DFT results

compound & symmetry & method & remark & mixing enthalpy with respect to P6/mmm HfB$_2$ and P6/mmm VB$_2$ [meV/atom] \\
\hline
HfV2B6 & R-3m & WC & doubtful: it includes the strain energy of another functional's geometry & 79.13 \\